First-principles data

Q: What does r2SCAN give for an In atom (bonded to 6 O; 3.77 Å from the defect) at an O vacancy holding one H (charge -1; as H on metal; the missing O was bonded to 1 In and 2 Ga; nearest metals In at 1.8 Å, Ga at 2.0 Å, Ga at 2.2 Å, Ga at 3.3 Å and Ga at 3.5 Å) in amorphous In-Ga oxide (In:Ga = 1:5) (remark: not checked against measurements; a learned potential made the glass; metals trap two of the electrons, and in HSE06 such forms are almost never as stable as charge +1; without the cell's charged background, about 0.2 eV higher per unit of positive charge; with the core hole its sign may differ)?
A: The In 1s binding energy shift without final-state effects, relative to the In average in the defect-free film is -0.31 eV and the In 1s binding energy shift without final-state effects, relative to the same atom in the absence of the defect is 0.00 eV.

Task: estimate the r2SCAN result for an In atom (with a share of the trapped electrons; neighbours O at 2.25, 2.27, 2.31, 2.36 and 2.41 Å; nearest metal Zn at 3.03 Å; 1.91 Å from the defect) at an O vacancy (charge 0; the missing O was bonded to 3 In; nearest metals In at 1.9 Å, In at 2.0 Å, In at 2.6 Å, Ga at 2.7 Å and Ga at 3.2 Å) in a-InGaZnO (In:Ga:Zn = 2:1:3) (remark: not checked against measurements; a learned potential made the glass; with the core hole its sign may differ).
Answer: In 1s binding energy shift without final-state effects, relative to the In average in the defect-free film 0.41 eV and In 1s binding energy shift without final-state effects, relative to the same atom in the absence of the defect 0.27 eV

Task: estimate the r2SCAN result for an In atom (bonded to 5 O; 3.02 Å from the defect) at interstitial H (charge -1; as H on metal; nearest metals Zn at 1.7 Å, In at 2.1 Å, In at 2.2 Å, In at 3.0 Å and In at 3.0 Å) in a-InZnO (In:Zn = 2:1) (remark: not checked against measurements; a learned potential made the glass; usually not the lowest form at this charge; without the cell's charged background, about 0.2 eV higher per unit of positive charge; with the core hole its sign may differ).
Answer: In 1s binding energy shift without final-state effects, relative to the In average in the defect-free film 0.27 eV and In 1s binding energy shift without final-state effects, relative to the same atom in the absence of the defect -0.03 eV

Task: estimate the r2SCAN result for an In atom (with a share of the trapped electrons; neighbours O at 2.12, 2.18, 2.28 and 2.30 Å; nearest metal Zn at 2.86 Å; 1.71 Å from the defect) at an O vacancy with one H 2.4 Å away (charge -1; as H on metal; the missing O was bonded to 1 In and 3 Zn; the metals nearest to the vacant site are In at 1.7 Å, Zn at 1.8 Å, Zn at 2.0 Å, Zn at 2.3 Å and In at 3.3 Å) in amorphous In-Zn oxide (In:Zn = 1:3) (remark: not checked against measurements; a learned potential made the glass; it may ionize in a larger cell; metals trap two of the electrons, and in HSE06 such forms are almost never as stable as charge +1; without the cell's charged background, about 0.2 eV higher per unit of positive charge; with the core hole its sign may differ).
Answer: In 1s binding energy shift without final-state effects, relative to the In average in the defect-free film -0.23 eV and In 1s binding energy shift without final-state effects, relative to the same atom in the absence of the defect 0.31 eV

Q: What does r2SCAN give for an In atom (bonded to 5 O; 3.61 Å from the defect) at an O vacancy with one H 3.4 Å away (charge -1; as H on metal; the missing O was bonded to 2 Ga and 2 Zn; the metals nearest to the vacant site are Zn at 1.3 Å, Zn at 1.6 Å, Ga at 2.3 Å, In at 2.8 Å and Ga at 3.2 Å) in InGaZnO4 quenched into the amorphous state at 3 K ps⁻¹ (remark: not checked against measurements; a learned potential made the glass; it may ionize in a larger cell; metals trap two of the electrons, and in HSE06 such forms are almost never as stable as charge +1; without the cell's charged background, about 0.2 eV higher per unit of positive charge; with the core hole its sign may differ)?
A: The In 1s binding energy shift without final-state effects, relative to the In average in the defect-free film is 0.26 eV and the In 1s binding energy shift without final-state effects, relative to the same atom in the absence of the defect is -0.02 eV.

Task: estimate the r2SCAN result for an In atom (bonded to 5 O; to 6 O without the defect; 2.91 Å from the defect) at interstitial H (charge -1; as a hydroxyl; nearest metals Zn at 2.5 Å, Ga at 2.7 Å, In at 2.7 Å, Zn at 2.7 Å and In at 2.9 Å) in amorphous In-Ga-Zn oxide (In:Ga:Zn = 3:1:1) (remark: not checked against measurements; a learned potential made the glass; it may ionize in a larger cell; metals trap two of the electrons, and in HSE06 such forms are almost never as stable as charge +1; without the cell's charged background, about 0.2 eV higher per unit of positive charge; with the core hole its sign may differ).
Answer: In 1s binding energy shift without final-state effects, relative to the In average in the defect-free film -0.27 eV and In 1s binding energy shift without final-state effects, relative to the same atom in the absence of the defect 0.18 eV

Q: What does r2SCAN give for an In atom (bonded to 5 O; 3.78 Å from the defect) at interstitial H (charge -1; as H on metal; nearest metals In at 1.8 Å, In at 2.0 Å, Ga at 3.1 Å, Ga at 3.5 Å and Ga at 3.7 Å) in a-InGaO (In:Ga = 1:1) (remark: not checked against measurements; a learned potential made the glass; usually not the lowest form at this charge; without the cell's charged background, about 0.2 eV higher per unit of positive charge; with the core hole its sign may differ)?
A: The In 1s binding energy shift without final-state effects, relative to the In average in the defect-free film is 0.29 eV and the In 1s binding energy shift without final-state effects, relative to the same atom in the absence of the defect is 0.09 eV.

Task: estimate the r2SCAN result for an In atom (bonded to 6 O; to 5 O without the defect; 3.94 Å from the defect) at interstitial H (charge -1; as a hydroxyl; nearest metals In at 2.6 Å, In at 2.7 Å, In at 3.2 Å, In at 3.2 Å and In at 3.4 Å) in a-InZnO (In:Zn = 1:1) (remark: not checked against measurements; a learned potential made the glass; it may ionize in a larger cell; metals trap two of the electrons, and in HSE06 such forms are almost never as stable as charge +1; without the cell's charged background, about 0.2 eV higher per unit of positive charge; with the core hole its sign may differ).
Answer: In 1s binding energy shift without final-state effects, relative to the In average in the defect-free film -0.44 eV and In 1s binding energy shift without final-state effects, relative to the same atom in the absence of the defect -0.58 eV

Q: What does r2SCAN give for an In atom (bonded to 5 O; to 4 O without the defect; 1.95 Å from the defect) at an O vacancy (charge +2; the missing O was bonded to 2 In and 1 Zn; nearest metals Zn at 1.9 Å, In at 1.9 Å, In at 2.3 Å, In at 3.1 Å and In at 3.2 Å) in a-InGaZnO (In:Ga:Zn = 4:1:1) (remark: not checked against measurements; a learned potential made the glass; without the cell's charged background, about 0.2 eV higher per unit of positive charge; with the core hole its sign may differ)?
A: The In 1s binding energy shift without final-state effects, relative to the In average in the defect-free film is 0.05 eV and the In 1s binding energy shift without final-state effects, relative to the same atom in the absence of the defect is -0.28 eV.

Task: estimate the r2SCAN result for an In atom (bonded to 5 O; 3.30 Å from the defect) at an O vacancy (charge +2; the missing O was bonded to 2 In and 1 Zn; nearest metals Zn at 2.3 Å, In at 2.5 Å, In at 2.9 Å, Zn at 3.2 Å and In at 3.2 Å) in a-InZnO (In:Zn = 5:1) (remark: not checked against measurements; a learned potential made the glass; without the cell's charged background, about 0.2 eV higher per unit of positive charge; with the core hole its sign may differ).
Answer: In 1s binding energy shift without final-state effects, relative to the In average in the defect-free film 0.30 eV and In 1s binding energy shift without final-state effects, relative to the same atom in the absence of the defect 0.18 eV

Task: estimate the r2SCAN result for an In atom (bonded to 5 O; 3.45 Å from the defect) at an O vacancy holding two H (charge 0; as two H on metals; the missing O was bonded to 3 In; nearest metals In at 1.9 Å, In at 2.1 Å, In at 2.3 Å, In at 3.1 Å and Ga at 3.4 Å) in a-InGaZnO (In:Ga:Zn = 2:1:1) (remark: not checked against measurements; a learned potential made the glass; with the core hole its sign may differ).
Answer: In 1s binding energy shift without final-state effects, relative to the In average in the defect-free film -0.22 eV and In 1s binding energy shift without final-state effects, relative to the same atom in the absence of the defect 0.21 eV

Q: What does r2SCAN give for an In atom (bonded to 5 O; 2.55 Å from the defect) at interstitial H (charge -1; as a hydroxyl; nearest metals Zn at 2.4 Å, In at 2.6 Å, Ga at 2.6 Å, Ga at 2.6 Å and Zn at 2.7 Å) in amorphous In-Ga-Zn oxide (In:Ga:Zn = 1:3:6) (remark: not checked against measurements; a learned potential made the glass; metals trap two of the electrons, and in HSE06 such forms are almost never as stable as charge +1; without the cell's charged background, about 0.2 eV higher per unit of positive charge; with the core hole its sign may differ)?
A: The In 1s binding energy shift without final-state effects, relative to the In average in the defect-free film is 0.12 eV and the In 1s binding energy shift without final-state effects, relative to the same atom in the absence of the defect is 0.10 eV.

Q: What does r2SCAN give for an In atom (bonded to 5 O; 3.28 Å from the defect) at an O vacancy (charge +2; the missing O was bonded to 2 In, 1 Ga and 1 Zn; nearest metals Ga at 1.6 Å, Zn at 1.9 Å, In at 2.5 Å, In at 2.7 Å and In at 3.3 Å) in a-InGaZnO (In:Ga:Zn = 2:1:2) (remark: not checked against measurements; a learned potential made the glass; includes a lasting rearrangement of the glass; without the cell's charged background, about 0.2 eV higher per unit of positive charge; with the core hole its sign may differ)?
A: The In 1s binding energy shift without final-state effects, relative to the In average in the defect-free film is 0.17 eV and the In 1s binding energy shift without final-state effects, relative to the same atom in the absence of the defect is 0.12 eV.

Q: What does r2SCAN give for an In atom (bonded to 5 O and 1 H; to 5 O without the defect; 1.96 Å from the defect) at an O vacancy holding two H (charge +2; as one H on metal and a hydroxyl; the missing O was bonded to 3 In and 1 Ga; nearest metals Ga at 2.0 Å, In at 2.1 Å, In at 2.2 Å, In at 2.4 Å and In at 3.6 Å) in a-InGaO (In:Ga = 3:1) (remark: not checked against measurements; a learned potential made the glass; without the cell's charged background, about 0.2 eV higher per unit of positive charge; with the core hole its sign may differ)?
A: The In 1s binding energy shift without final-state effects, relative to the In average in the defect-free film is 0.46 eV and the In 1s binding energy shift without final-state effects, relative to the same atom in the absence of the defect is 0.23 eV.

Task: estimate the r2SCAN result for an In atom (with a share of the trapped electrons; neighbours O at 2.15, 2.21 and 2.22 Å; nearest metal Ga at 2.69 Å; 3.52 Å from the defect) at interstitial H (charge -1; as a hydroxyl; nearest metals Ga at 2.6 Å, Ga at 2.6 Å, In at 2.6 Å, Ga at 2.6 Å and In at 2.7 Å) in a-InGaZnO (In:Ga:Zn = 3:2:1) (remark: not checked against measurements; a learned potential made the glass; it may ionize in a larger cell; metals trap two of the electrons, and in HSE06 such forms are almost never as stable as charge +1; without the cell's charged background, about 0.2 eV higher per unit of positive charge; with the core hole its sign may differ).
Answer: In 1s binding energy shift without final-state effects, relative to the In average in the defect-free film 0.27 eV and In 1s binding energy shift without final-state effects, relative to the same atom in the absence of the defect 0.14 eV

Task: estimate the r2SCAN result for an In atom (bonded to 6 O; 3.68 Å from the defect) at an O vacancy holding one H (charge -1; as H on metal; the missing O was bonded to 2 In and 1 Ga; nearest metals Ga at 1.6 Å, In at 1.7 Å, In at 2.4 Å, Zn at 3.3 Å and Zn at 3.7 Å) in a-InGaZnO (In:Ga:Zn = 5:1:6) (remark: not checked against measurements; a learned potential made the glass; it may ionize in a larger cell; metals trap two of the electrons, and in HSE06 such forms are almost never as stable as charge +1; without the cell's charged background, about 0.2 eV higher per unit of positive charge; with the core hole its sign may differ).
Answer: In 1s binding energy shift without final-state effects, relative to the In average in the defect-free film 0.02 eV and In 1s binding energy shift without final-state effects, relative to the same atom in the absence of the defect -0.11 eV

Q: What does r2SCAN give for an In atom (neighbours O at 2.02, 2.06, 2.07 and 2.08 Å; nearest metal Ga at 3.32 Å) in a-InGaZnO (In:Ga:Zn = 1:4:1) (defect-free quenched configuration #6) (remark: not checked against measurements; a learned potential made the glass)?
A: The In 1s binding energy shift without final-state effects, relative to the In average in the defect-free film is 0.20 eV.

Task: estimate the r2SCAN result for an In atom (bonded to 5 O; 3.60 Å from the defect) at an O vacancy holding one H (charge +1; as H on metal; the missing O was bonded to 4 Zn; nearest metals Zn at 1.9 Å, Zn at 2.0 Å, Zn at 2.1 Å, Zn at 2.1 Å and Zn at 3.5 Å) in a-InZnO (In:Zn = 1:5) (remark: not checked against measurements; a learned potential made the glass; without the cell's charged background, about 0.2 eV higher per unit of positive charge; with the core hole its sign may differ).
Answer: In 1s binding energy shift without final-state effects, relative to the In average in the defect-free film -0.07 eV and In 1s binding energy shift without final-state effects, relative to the same atom in the absence of the defect 0.01 eV

Task: estimate the r2SCAN result for an In atom (neighbours O at 2.09, 2.13, 2.16 and 2.19 Å; H at 1.84 Å; nearest metal In at 3.19 Å; 1.84 Å from the defect) at an O vacancy with one H 2.5 Å away (charge -1; as H on metal; the missing O was bonded to 3 In; the metals nearest to the vacant site are In at 1.7 Å, In at 2.0 Å, In at 2.5 Å, In at 3.3 Å and In at 4.0 Å) in amorphous In2O3 (remark: not checked against measurements; a learned potential made the glass; it may ionize in a larger cell; metals trap two of the electrons, and in HSE06 such forms are almost never as stable as charge +1; without the cell's charged background, about 0.2 eV higher per unit of positive charge; with the core hole its sign may differ).
Answer: In 1s binding energy shift without final-state effects, relative to the In average in the defect-free film 0.18 eV and In 1s binding energy shift without final-state effects, relative to the same atom in the absence of the defect 0.03 eV

Q: What does r2SCAN give for an In atom (bonded to 6 O; 3.69 Å from the defect) at an O vacancy holding one H (charge -1; as H on metal; the missing O was bonded to 1 In and 2 Zn; nearest metals Zn at 1.8 Å, In at 1.9 Å, Zn at 1.9 Å, In at 3.1 Å and Ga at 3.5 Å) in a-InGaZnO (In:Ga:Zn = 3:1:2) (remark: not checked against measurements; a learned potential made the glass; it may ionize in a larger cell; metals trap two of the electrons, and in HSE06 such forms are almost never as stable as charge +1; without the cell's charged background, about 0.2 eV higher per unit of positive charge; with the core hole its sign may differ)?
A: The In 1s binding energy shift without final-state effects, relative to the In average in the defect-free film is -0.03 eV and the In 1s binding energy shift without final-state effects, relative to the same atom in the absence of the defect is -0.09 eV.

Task: estimate the r2SCAN result for an In atom (with a share of the trapped electrons; neighbours O at 2.13, 2.27, 2.31, 2.46 and 2.53 Å; nearest metal Ga at 2.64 Å; 1.68 Å from the defect) at an O vacancy (charge 0; the missing O was bonded to 2 In and 1 Ga; nearest metals Ga at 1.6 Å, In at 1.7 Å, In at 2.7 Å, In at 2.9 Å and Ga at 3.4 Å) in a-InGaO (In:Ga = 1:2) (remark: not checked against measurements; a learned potential made the glass; with the core hole its sign may differ).
Answer: In 1s binding energy shift without final-state effects, relative to the In average in the defect-free film 0.57 eV and In 1s binding energy shift without final-state effects, relative to the same atom in the absence of the defect 0.56 eV

Q: What does r2SCAN give for an In atom (bonded to 6 O; 3.94 Å from the defect) at an O vacancy holding two H (charge +2; as one H on metal and a hydroxyl; the missing O was bonded to 2 In and 2 Ga; nearest metals Ga at 1.9 Å, In at 2.2 Å, In at 2.3 Å, Ga at 3.3 Å and Ga at 3.5 Å) in a-InGaO (In:Ga = 2:1) (remark: not checked against measurements; a learned potential made the glass; without the cell's charged background, about 0.2 eV higher per unit of positive charge; with the core hole its sign may differ)?
A: The In 1s binding energy shift without final-state effects, relative to the In average in the defect-free film is -0.04 eV and the In 1s binding energy shift without final-state effects, relative to the same atom in the absence of the defect is 0.05 eV.

Q: What does r2SCAN give for an In atom (bonded to 6 O; to 5 O without the defect; 3.48 Å from the defect) at an O vacancy with one H 2.3 Å away (charge -1; as H on metal; the missing O was bonded to 3 In; the metals nearest to the vacant site are In at 1.5 Å, In at 1.9 Å, In at 2.3 Å, In at 3.1 Å and In at 3.5 Å) in amorphous In-Ga-Zn oxide (In:Ga:Zn = 10:1:1) (remark: not checked against measurements; a learned potential made the glass; it may ionize in a larger cell; metals trap two of the electrons, and in HSE06 such forms are almost never as stable as charge +1; without the cell's charged background, about 0.2 eV higher per unit of positive charge; with the core hole its sign may differ)?
A: The In 1s binding energy shift without final-state effects, relative to the In average in the defect-free film is 0.03 eV and the In 1s binding energy shift without final-state effects, relative to the same atom in the absence of the defect is -0.04 eV.

Task: estimate the r2SCAN result for an In atom (bonded to 5 O; 2.70 Å from the defect) at interstitial H (charge +1; as a hydroxyl; nearest metals Ga at 2.5 Å, Zn at 2.6 Å, Ga at 2.7 Å, In at 2.7 Å and In at 2.8 Å) in amorphous In-Ga-Zn oxide (In:Ga:Zn = 1:1:2) (remark: not checked against measurements; a learned potential made the glass; includes a lasting rearrangement of the glass; without the cell's charged background, about 0.2 eV higher per unit of positive charge; with the core hole its sign may differ).
Answer: In 1s binding energy shift without final-state effects, relative to the In average in the defect-free film 0.16 eV and In 1s binding energy shift without final-state effects, relative to the same atom in the absence of the defect 0.25 eV

Q: What does r2SCAN give for an In atom (bonded to 5 O; 3.10 Å from the defect) at an O vacancy holding one H (charge -1; as H on metal; the missing O was bonded to 1 In, 1 Ga and 1 Zn; nearest metals In at 1.8 Å, Zn at 2.1 Å, Ga at 2.3 Å, In at 3.2 Å and In at 3.3 Å) in amorphous In-Ga-Zn oxide (In:Ga:Zn = 2:3:1) (remark: not checked against measurements; a learned potential made the glass; it may ionize in a larger cell; metals trap two of the electrons, and in HSE06 such forms are almost never as stable as charge +1; includes a lasting rearrangement of the glass; without the cell's charged background, about 0.2 eV higher per unit of positive charge; with the core hole its sign may differ)?
A: The In 1s binding energy shift without final-state effects, relative to the In average in the defect-free film is 0.10 eV and the In 1s binding energy shift without final-state effects, relative to the same atom in the absence of the defect is -0.02 eV.

Task: estimate the r2SCAN result for an In atom (bonded to 6 O; 3.44 Å from the defect) at an O vacancy (charge +2; the missing O was bonded to 2 In and 2 Zn; nearest metals Zn at 1.7 Å, In at 2.2 Å, In at 2.3 Å, Zn at 2.9 Å and Zn at 3.2 Å) in amorphous In-Zn oxide (In:Zn = 1:2) (remark: not checked against measurements; a learned potential made the glass; without the cell's charged background, about 0.2 eV higher per unit of positive charge; with the core hole its sign may differ).
Answer: In 1s binding energy shift without final-state effects, relative to the In average in the defect-free film 0.37 eV and In 1s binding energy shift without final-state effects, relative to the same atom in the absence of the defect 0.16 eV

Task: estimate the r2SCAN result for an In atom (bonded to 6 O; to 5 O without the defect; 3.92 Å from the defect) at an O vacancy with one H 2.3 Å away (charge -1; as H on metal; the missing O was bonded to 1 In, 2 Ga and 1 Zn; the metals nearest to the vacant site are Ga at 1.6 Å, In at 1.7 Å, Ga at 2.5 Å, Zn at 2.6 Å and In at 3.7 Å) in amorphous In-Ga-Zn oxide (In:Ga:Zn = 1:2:1) (remark: not checked against measurements; a learned potential made the glass; metals trap two of the electrons, and in HSE06 such forms are almost never as stable as charge +1; without the cell's charged background, about 0.2 eV higher per unit of positive charge; with the core hole its sign may differ).
Answer: In 1s binding energy shift without final-state effects, relative to the In average in the defect-free film 0.09 eV and In 1s binding energy shift without final-state effects, relative to the same atom in the absence of the defect 0.15 eV

Task: estimate the r2SCAN result for an In atom (bonded to 6 O; 3.92 Å from the defect) at an O vacancy holding two H (charge 0; as two H on metals; the missing O was bonded to 2 In and 2 Zn; nearest metals In at 2.1 Å, Zn at 2.3 Å, In at 2.4 Å, Zn at 2.6 Å and Zn at 3.7 Å) in a-InGaZnO (In:Ga:Zn = 5:1:3) (remark: not checked against measurements; a learned potential made the glass; with the core hole its sign may differ).
Answer: In 1s binding energy shift without final-state effects, relative to the In average in the defect-free film -0.36 eV and In 1s binding energy shift without final-state effects, relative to the same atom in the absence of the defect -0.16 eV